Calculated properties

## monoclinic HfO₂, Br substituting for O, on the O site with 3 Hf neighbours at a mean 2.08 Å, net spin 0 μB at charge +1 and 1 μB at charge 0
DFT (r2SCAN) results
remark: from an extrapolated curve; such values missed their lab check
structural relaxation energy of the q = 0 state from the atomic positions of the q = +1 state: 0.57 eV
Huang–Rhys factor for lattice relaxation after the charge-state change +1 → 0, evaluated in charge state 0: 15

## beta-Si₃N₄, vanadium substituting for Si, net spin 1 μB at charge 0 and 2 μB at charge -1
hybrid DFT (HSE06) results
remark: such values missed their lab check
structural relaxation energy of the q = 0 state from the atomic positions of the q = -1 state: 0.79 eV
Huang–Rhys factor for lattice relaxation after the charge-state change -1 → 0, evaluated in charge state 0: 10
effective vibrational quantum ħΩ at charge 0 along the generalized coordinate Q between charge states 0 and -1: 68 meV
structural relaxation energy of the q = -1 state from the atomic positions of the q = 0 state: 0.80 eV
Huang–Rhys factor for lattice relaxation after the charge-state change 0 → -1, evaluated in charge state -1: 11
effective vibrational quantum ħΩ at charge -1 along the generalized coordinate Q between charge states 0 and -1: 66 meV

## α-quartz SiO₂, Mg-Sn pair (Mg(Si)–Sn(Si)), net spin 0 μB at charge 0 and 1 μB at charge -1
DD-r2SCAN results
remark: it has rearranged away from the named sites; a lower electronic state was found; such values missed their lab check
structural relaxation energy of the q = 0 state from the atomic positions of the q = -1 state: 4.84 eV
structural relaxation energy of the q = -1 state from the atomic positions of the q = 0 state: 4.51 eV